Computed values

According to harmonic transition-state theory on rev-vdW-DF2, Ni(CH2CHCH2)2* → Ni(CH2CHCH2)(CH2CCH2)* + H* on Cl-precovered, Si-terminated NiSi2(111) (7.8 Cl/nm²) (1.15 nm² surface supercell) (remark: this method missed its lab check on clean surfaces' barriers; it may split as it lands; the surface itself rearranges; the layer rearranges into a higher form than its reference, and a lower one may exist; may be too fast, as any rise to the separated fragments isn't counted) has a log10 of the rate constant of the forward reaction in s⁻¹ at 200 °C of -13.2, a log10 of the rate constant of the forward reaction in s⁻¹ at 300 °C of -8.9 and a log10 of the rate constant of the forward reaction in s⁻¹ at 400 °C of -5.8.

According to r2SCAN+rVV10, the etch step (*N)2(*NH)Si(SH) + HF(g) → (*N)2SiF(SH) + *NH2 (HF breaking the Si-N back bond (to *NH)) on NH2/NH-terminated β-Si3N4(0001) (6.0 NH2/nm², 6.0 NH/nm²) (1.50 nm² supercell) (remark: not checked against measurements; the path runs on past a lower adduct) has an energy of the product state with respect to the non-interacting reactants of 1.31 eV.

According to PBEsol on r2SCAN geometries, one impact of a neutral 50 eV Ar atom on fluorinated monoclinic HfO2(-111) surface with 18.3 F atoms per nm² (normal incidence, aimed 0.1 Å from the highest atom (F), path passing 0.08 Å from F 1.8 Å above the top and 0.69 Å from Hf at the top, slab at 0 K, at peak force on the projectile) (remark: not checked against measurements; one trajectory, not a mean) has a potential energy relative to the slab at rest and the projectile at infinity of 21.91 eV.

At the HSE06 on r2SCAN geometries level, a Ga atom (bonded to 4 O; 3.75 Å from the defect) at an O vacancy holding two H (charge +2; as one H on metal and a hydroxyl; the missing O was bonded to 3 Ga; nearest metals Ga at 1.8 Å, Ga at 1.8 Å, Ga at 2.5 Å, Ga at 3.3 Å and Ga at 3.4 Å) in a-GaZnO (Ga:Zn = 5:1) (remark: such values missed their lab check; a learned potential made the glass) shows a ⁷¹Ga QCC (C_Q) of 13.6 MHz.

At the r2SCAN+rVV10 on rev-vdW-DF2 geometries level, an ordered monolayer of the carboxylic acid C12H25NO2 (R-COOH → RCOO* + ½ H2, R = 11-aminoundecyl) on unmodified ruthenium (0001) (remark: this kind of calculation missed its lab check) shows a surface coverage that minimizes the energy per molecule (out of 3.97, 4.54 and 5.29) of 4.54 molecules/nm².

According to one-shot HSE06 on r2SCAN+rVV10 orbitals and geometries, an m-Hf0.5Zr0.5O2 (-111) slab in vacuum (P21/c, 6 cation layers) (Hf and Zr in alternate planes, with 2 H2O taken up on each face, doped with 2 Y for Hf and 1 O vacancy per 44 Å² cell, dopants in the outermost cation layer at the face with the higher vacuum level before doping) (remark: not checked against measurements) has a doping reaction energy (reactant: bixbyite Y2O3, by-product: monoclinic HfO2) of -0.153 eV per Y.

According to HSE06 hybrid DFT, interstitial Fe in zinc-blende GaAs (F-43m) (net spin 4 μB at charge +2 and 3 μB at charge +1, in a metastable form at charge +2) has a generalised configuration coordinate offset ΔQ between the +2 and +1 charge states of 1.89 amu^½ Å and a maximum atomic displacement between charge states +2 and +1 of 0.10 angstrom.

At the r2SCAN meta-GGA level, Zr-site Pd in baddeleyite (zirconium(IV) oxide) (M_tot = 2 μ_B at q = +2, M_tot = 1 μ_B at q = +1, metastable state at q = +1) (remark: the same atoms are lower as another defect; one charge would lose its carrier to a band; such values missed their lab check) shows an effective phonon frequency ħΩ for charge state +2 in the +2/+1 configuration coordinate diagram of 27 meV, a Franck–Condon shift dFC in charge state +1, from the geometry of charge state +2 of 0.62 eV, a Huang–Rhys factor in charge state +1, starting from the geometry of charge state +2 of 14, an effective phonon frequency ħΩ for charge state +1 in the +2/+1 configuration coordinate diagram of 32 meV and a free-to-bound emission linewidth at 0 K (electron capture in charge state +2) of 0.41 eV.

At the ωB97M-V/C-PCM//B3LYP-D4 level, the aqueous conversion of CH3C(O)OOH + SiF3(Si(GeH3)(SiH3)2) into CH3COOH + SiF3(OSi(GeH3)(SiH3)2) (solutes in molecular (undissociated) form, 1 M in pure water, implicit solvation only) (remark: checked against only a few measurements) shows a ΔrG(25 °C) of -502.6 kJ/mol.

According to r2SCAN+rVV10//rev-vdW-DF2, H2O2 on the (110) surface of molybdenum precovered with 12.5 CO species per nm² (1.12 nm² surface supercell) (remark: the same calculation in rev-vdW-DF2 missed its lab check on clean surfaces) has an Ead (negative = bound) of -1.06 eV.

At the r2SCAN meta-GGA level, Ru migration by the vacancy mechanism in HfC (Fm-3m) (on Hf's site, paired with a vacancy of Hf) (remark: not checked against measurements) shows an Eb(solute–vacancy), with Eb > 0 for attraction of 1.11 eV.

According to HSE06 hybrid DFT, a N interstitial in rhombohedral lanthanum aluminium oxide (remark: a lower state may be missing; a further charge may be stable; this method missed its lab check) has a maximum stable charge state, q_max of 3 e.

At the optB88-vdW//rev-vdW-DF2 level, RuCl(CO)3* → RuCl(CO)2* + CO* on Al/Ru-terminated RuAl(110) (remark: the same calculation in rev-vdW-DF2 missed its lab check) shows an activation energy from the adsorbed reactant of 0.05 eV.

At the rev-vdW-DF2 level, an isolated F adatom on single-layer MoTe2 (remark: the same calculation in r2SCAN+rVV10 missed its lab check on barriers) shows a hopping diffusion barrier E_hop along the lowest-barrier direction of 0.120 eV.

At the r2SCAN-D4/SMD//B3LYP-D4 level, the aqueous SiF3-OSi(OH)3 + HF reaction (Si–O cleavage, SiO2 cluster model) (2 additional explicit H₂O, etchant at 1 mol L⁻¹, associative reaction path) (remark: this method missed its lab check) shows a ΔGPC relative to isolated reactants (T = 25 °C) of 7.1 kJ/mol.

At the r2SCAN meta-GGA level, H interstitial in amorphous In-Ta-O (In:Ta = 5:1) (q = -1, hydroxyl site: O coordinated by In (2.12 Å), In (2.14 Å), next O 1.53 Å away from H) (remark: a learned potential made the glass; this method's wavenumbers just missed their lab check) shows an O-H stretching vibration wavenumber without anharmonic correction of 2686 1/cm, a d_O-H of 1.015 angstrom and a q_Bader(H) of 0.62 e.